Calculated properties

formula & symmetry & case & functional & result & experiment \\
\hline
tantalum(III) nitride & P63/mmc & - & MACE-MPA-0 (machine-learned potential) & formation enthalpy -1.00 eV atom⁻¹ & TaN (hexagonal): formation enthalpy -251 kJ/mol, or -1.3 eV/atom (298 K) \\
hexagonal close-packed zinc metal & - & external pressure of 8 GPa & GGA-PBEsol & a 2.545 Å; c-axis lattice parameter 4.723 Å; density 8.196 g/cm3; mean NN distance 2.545 Å; shortest Zn nearest-neighbour distance 2.545 Å; maximum first-shell bond length around zinc 2.781 Å & Zn (P63/mmc) at ambient pressure: a = 2.665, c = 4.947 Å (293 K); Zn (hexagonal close-packed, P63/mmc) at ambient pressure: density 7.14 g/cm³ \\